formula; space group; functional; elastic stiffness constant C44 [GPa]; Poisson's ratio (Hill); polycrystalline longitudinal elastic wave velocity vl [km s⁻¹]; polycrystalline shear wave velocity [km s⁻¹]; Debye temperature from elastic wave velocities [K]
Pd5Cu4; I4/mmm; PET-MAD-S 1.6 (machine-learned potential); 81.38; 0.354; 4.556; 2.166; 304.6
AuRhO2; R-3m; SevenNet-l3i5 (machine-learned potential); 31.26; 0.390; 4.543; 1.926; 273.9